Calculated properties

We ran transition-state theory on rev-vdW-DF2//r²SCAN+rVV10 (no better than guessing on published processes) on the initial uptake of MoOF4 after the inhibitor acetic acid (100 Pa; a full layer wherever it stays) on bare W(110) surface versus an amorphous Si3N4 surface with 4.3 NH2 per nm² and 4.3 NH per nm² (precursor supplied at 10 Pa) (remark: this method missed its lab check on sticking probabilities; first steps on ideal surfaces, not a film's selectivity; one patch of a glass that a learned potential made; the slab has a lower form; this approach missed its lab check on selectivity; uptake on Si3N4 is rough; uptake on W(110) is rough) and found that its decadic logarithm of the uptake rate ratio r(W(110))/r(Si3N4) at 250 °C is -11.6 and its decadic logarithm of the uptake rate ratio r(W(110))/r(Si3N4) at 400 °C is -10.2.